DFT results

## InGaZnO₄ (amorphous, low density, 4.75 g/cm³), Zn atom (neighbours O at 1.89, 1.91 and 1.93 Å; nearest metal In at 3.22 Å; 3.29 Å from the defect) at interstitial H (charge +1; as a hydroxyl; nearest metals Zn at 2.4 Å, Ga at 2.5 Å, Zn at 2.7 Å, Zn at 3.3 Å and Zn at 3.3 Å)
LAK ΔSCF on r2SCAN geometries results
remark: not checked against measurements; a learned potential made the glass; includes a lasting rearrangement of the glass; without the cell's charged background, about 0.2 eV higher per unit of positive charge
Zn 2p core-level binding energy shift relative to the Zn average in the defect-free film: 0.30 eV